[MACE-MPA-0 (machine-learned potential)] SSc₄Zr in C2/c: lowest optical phonon frequency at Γ (imaginary shown as negative) = 56.74 cm^-1
[PET-OMat-S (machine-learned potential)] GeSiSr₂Zn₂ in P6̄m2: lowest optical phonon frequency at Γ (imaginary shown as negative) = 73.24 cm^-1
[PET-MAD-S 1.6 (machine-learned potential)] CuPZr₃ in Cmcm: lowest optical phonon frequency at Γ (imaginary shown as negative) = 80.16 cm^-1
[HISS] LiIrS2 in P-3m1: lowest optical phonon frequency at Γ (imaginary shown as negative) = 156.5 cm^-1
[MACE-MPA-0 (machine-learned potential)] NiW₈ in I4/mmm: lowest optical phonon frequency at Γ (imaginary shown as negative) = 82.86 cm^-1
[GGA-PBEsol] Ca₄Ge₄MgZn₃ in Imm2: lowest optical phonon frequency at Γ (imaginary shown as negative) = -60.68 cm^-1
[PET-OMat-S (machine-learned potential)] Mo₃P₂ in P4/mbm: lowest optical phonon frequency at Γ (imaginary shown as negative) = -83.33 cm^-1
[r²SCAN+D3(BJ)] C₅H₆O₂ in P2₁/c, pressurized to 3 GPa: lowest optical phonon frequency at Γ (imaginary shown as negative) = 60.27 cm^-1
[SevenNet-l3i5 (machine-learned potential)] Hf3PN in Cmcm: lowest optical phonon frequency at Γ (imaginary shown as negative) = 72.95 cm^-1
[GGA-PBEsol] Fe₄GaTi₃ in P4/mmm: lowest optical phonon frequency at Γ (imaginary shown as negative) = 95.05 cm^-1, reflectance (589 nm) = 60.97 %, real part of the complex refractive index at 193 nm = 1.036
[rVV10] C₁₀H₁₀Cl₄N₂Pt in C2/m, pressurized to 6 GPa: lowest optical phonon frequency at Γ (imaginary shown as negative) = 72.38 cm^-1
[SevenNet-0 (machine-learned potential)] In₂O₆PbSn in R3̄: lowest optical phonon frequency at Γ (imaginary shown as negative) = 38.77 cm^-1
[GGA-PBEsol] ClCuSSr in P4/nmm: lowest optical phonon frequency at Γ (imaginary shown as negative) = -38.24 cm^-1
[PET-MAD-S 1.6 (machine-learned potential)] Mg2Y3 in P4/mmm: lowest optical phonon frequency at Γ (imaginary shown as negative) = 52.21 cm^-1
[GGA-PBEsol] CoRhTaZn in F4̄3m: lowest optical phonon frequency at Γ (imaginary shown as negative) = 171.7 cm^-1
[r²SCAN] PuRh₃ in Pm3̄m, under biaxial strain of +2.4% in the (111) plane: lowest optical phonon frequency at Γ (imaginary shown as negative) = 107.2 cm^-1
[SevenNet-l3i5 (machine-learned potential)] Au₅Mo in Cmmm (remark: not the ground state): lowest optical phonon frequency at Γ (imaginary shown as negative) = 27.66 cm^-1
[PET-OMat-S (machine-learned potential)] CoNiRu6 in Cmmm: lowest optical phonon frequency at Γ (imaginary shown as negative) = -213.3 cm^-1
[r²SCAN+D3(BJ)] trigonal Se in P3121, +4.5% uniaxial strain along [11-20], other dimensions held: lowest optical phonon frequency at Γ (imaginary shown as negative) = 98.27 cm^-1
[HSE06] TiMoGe2Si2 in F222: lowest optical phonon frequency at Γ (imaginary shown as negative) = 128.7 cm^-1
[vdW-DF3-opt2] NaPbSbZn in F4̄3m: lowest optical phonon frequency at Γ (imaginary shown as negative) = 67.90 cm^-1
[Stillinger-Weber (force field)] CdHgSTe in P3m1, +1.5% biaxial strain in the (11-20) plane, other dimensions held: lowest optical phonon frequency at Γ (imaginary shown as negative) = 59.49 cm^-1
[SevenNet-l3i5 (machine-learned potential)] Co₄Ge₄Nb₃ in Immm: lowest optical phonon frequency at Γ (imaginary shown as negative) = 62.12 cm^-1
[GGA-PBEsol] ordered Mg₀.₅Zn₀.₅S in R3m: lowest optical phonon frequency at Γ (imaginary shown as negative) = 54.08 cm^-1, average ε_∞ = 5.064, isotropically averaged refractive index n(λ → ∞) = 2.250, extraordinary minus ordinary refractive index = -0.045
[PET-OMat-S (machine-learned potential)] Ta₆W in I4/mmm: lowest optical phonon frequency at Γ (imaginary shown as negative) = 44.29 cm^-1
[MACE-MPA-0 (machine-learned potential)] B₂O₆PbZr in R3̄: lowest optical phonon frequency at Γ (imaginary shown as negative) = 68.68 cm^-1
[SevenNet-0 (machine-learned potential)] ZrNiZnSi2 in I-4m2: lowest optical phonon frequency at Γ (imaginary shown as negative) = 124.7 cm^-1
[r²SCAN+D3(BJ)] C₄H₅BrN₂O in P1̄, pressurized to 4 GPa: lowest optical phonon frequency at Γ (imaginary shown as negative) = 52.63 cm^-1
[MACE-MPA-0 (machine-learned potential)] Cu₄FeS₇Si₂ in C2 (remark: not the ground state): lowest optical phonon frequency at Γ (imaginary shown as negative) = 65.96 cm^-1
[GGA-PBEsol] Al₂GaO₆Sc in P3̄m1: lowest optical phonon frequency at Γ (imaginary shown as negative) = 114.0 cm^-1, average ε_∞ = 3.966, isotropically averaged refractive index n(λ → ∞) = 1.992, extraordinary minus ordinary refractive index = -0.095
[HSE06] Nb₂Ni in Fmmm: lowest optical phonon frequency at Γ (imaginary shown as negative) = 131.9 cm^-1
[GGA-PBEsol] YPd6Sb in P4/mmm: lowest optical phonon frequency at Γ (imaginary shown as negative) = 66.58 cm^-1